First-principles data

vacant Al site close to the coherent, pseudomorphic Al$_{0.5}$Ga$_{0.5}$N/GaN(0001) interface, interface 2: N-polar GaN(000$\bar{1}$) in contact with Al$_{0.5}$Ga$_{0.5}$N, site 3.5 Å into Al$_{0.5}$Ga$_{0.5}$N with 4 N neighbours by TASK (remark: one site in one model; a broken-symmetry spin state; the same calculation in HSE06 missed its lab check) -> effective correlation energy U_eff at charge state 0 0.85 eV
H-terminated Si$_{0.5}$Ge$_{0.5}$(100)-(2×1) with one H per dimer atom, etch step H2O2(g) → H2O (near the surface, with no covalent bond to it) + O (on the site's neighbour Si and a further Ge), with the surface's Si-Ge parted (the first reaction of H2O2 near the Si-Si back bond of (*Ge)(*GeH)(*Si)SiH), near the site: one Si that starts bonded to Si at 2.36, Si at 2.36, Si at 2.39 and Ge at 2.41 Å, 1.22 nm² cell by HSE06-D3(BJ)//r2SCAN+rVV10 with a ωB97M-V cluster correction (remark: r2SCAN+rVV10 missed its lab check on barriers; another bond may react more easily; one random arrangement of the alloy) -> energy barrier from the adsorbed reactants to the transition state 1.33 eV, transition-state energy relative to the separated reactants 1.05 eV, back-reaction barrier 5.31 eV, overall barrier height (largest energy of any state relative to any preceding state) 1.33 eV
uncovered monoclinic ZrO$_{2}$($\bar{1}$11), reaction TiCl3* → TiCl2* + Cl* (further dissociation; following TiCl4 → TiCl3* + Cl*; the grafted Ti is bonded to two O of the surface), A = 1.33 nm² per surface cell by transition-state theory on RPBE//r2SCAN+rVV10 (remark: not checked against measurements) -> log10 k (k in s⁻¹) at 100 °C 11.4, log10 k (k in s⁻¹) at 200 °C 11.6, log10 k (k in s⁻¹) at 300 °C 11.7, log10 k (k in s⁻¹) at 400 °C 11.8
wurtzite gallium nitride, Be interstitial defect complexed with a substitutional B impurity at the Ga site, charge 0, C1 but nearly Cs symmetry, atom: the defect's Be, with 2 N, 1 B and 1 Ga as neighbours by r²SCAN -> largest principal self-force constant with all other atoms frozen 23.1 eV/Å², on-site IFC (intermediate axis, other atoms fixed) 14.9 eV/Å², smallest eigenvalue of the on-site force-constant matrix with all other atoms held fixed 4.89 eV/Å²
H interstitial in amorphous InGaZnO$_{4}$, sample mean, E$_{F}$ at the conduction-band edge, referenced to ½H$_{2}$ by r²SCAN (remark: a learned potential made the glass; the activation energy is too high, to judge by measurements) -> combined formation (lowest) and long-range migration energy, E$_{f}$ + E$_{b}$, in the +1 charge state 0.05 eV
amorphous HfO2 on amorphous InGaZn4O7, Hf atom (bonded to 6 O at 1.98 to 2.15 Å; 2.5 Å from the defect's centre; 1.2 Å into the amorphous HfO2 from the interface) at an O vacancy with added H (charge +3; 1.0 Å into the amorphous HfO2 from the interface) in a stack by HSE06 (remark: one small model of the interface; includes a wider rearrangement of the stack; atoms move off their sites; the passivant doesn't stay bonded at the defect) -> IAO partial charge on Hf in the ground state 1.49 e
α-cristobalite SiO$_{2}$(101) slab bearing 4.9 single silanols (≡Si-OH) per square nanometer of surface, band of the antisymmetric C-H stretch of CH3 bonded to Si (6 modes per cell) at the reacting site after the step O-H* + SiMe3(NMe2) → O-SiMe3* + HNMe2, in-plane cell area of 1.6 nm² by HSE06-D3(BJ) (remark: the product may have lower forms) -> average length of the stretching bonds 1.093 Å
gas-phase reaction HfCp2Cl2 + SiH3NHSiH3 → Hf(N(SiH3)2)Cp2Cl + HCl, second reactant: a molecular model of an imide bridge; surface modeled: silicon nitride by ωB97X-D3(BJ) -> S(products) − S(reactants) at 298 K and 1 bar -43.8 J/(mol K)
reaction Ni(CH$_{2}$CHCH$_{2}$)$_{2}$* → Ni(CH$_{2}$CHCH$_{2}$)* + CH$_{2}$CHCH$_{2}$* on Ni/Si-terminated NiSi(111) precovered with 2.6 N(CH$_{3}$)$_{2}$ per nm², in-plane cell area 1.16 nm² by harmonic transition-state theory on rev-vdW-DF2 (remark: this method missed its lab check on clean surfaces' barriers; the layer rearranges into a higher form than its reference, and a lower one may exist; no saddle was found on the path; may be too fast, as any rise to the separated fragments isn't counted) -> decadic logarithm of the forward rate coefficient in s⁻¹ at 200 °C 8.8, decadic logarithm of the forward rate coefficient in s⁻¹ at 300 °C 9.5, decadic logarithm of the forward rate coefficient in s⁻¹ at 400 °C 10.0
the reactant complex of the gas-phase oxidative addition RhCp(CO) + HBr → RhHCpBr(CO), singlet by ωB97X-D3(BJ) -> Br–H separation for the bond that undergoes scission in the reaction 1.43 Å, bond order (Mayer) of the Br–H bond broken on going from reactants to products 0.94, separation of the rhodium and bromine atoms between which the reaction forms a bond 2.49 Å, Mayer bond order (MBO) of the Rh–Br bond created during the reaction 0.48, separation of the rhodium and hydrogen atoms between which the reaction forms a bond 3.16 Å, Mayer bond order (MBO) of the Rh–H bond created during the reaction 0.00
aqueous reaction Si(NH$_{2}$)$_{2}$(OH)-NHSiH$_{3}$ + HF$_{2}$⁻ (Si–N scission, SiN_x cluster model), with 1 more explicit water and 1 M etchant, adduct-forming associative path by PBE0-D3(BJ)/SMD//B3LYP-D4 (remark: this method missed its lab check; probably overstates the barrier, as another protonated group would leave first; with so few waters the barrier may be far off; ωB97M-V's Si-N barriers are far below those from measured etch rates) -> activation free energy at 25 °C (largest rise from the reactants or any earlier minimum) 64.3 kJ mol⁻¹, log10 of the Eyring rate constant per bond (s⁻¹) at 25 °C and 1 M etchant 1.5
an O vacancy near the interface of amorphous HfO2 on monolayer WS2, 3.2 Å into the amorphous HfO2 from interface 1, total charge 0, reaction: among the atoms of the O vacancy + H2, a step that breaks Hf-H and forms Hf-H by HSE06+D3(BJ) (remark: one path at one site in one model; the start was held apart, and is no minimum; not checked against measurements) -> IS energy referenced to the separated reactants, neutral site and gas-phase H$_{2}$ -0.45 eV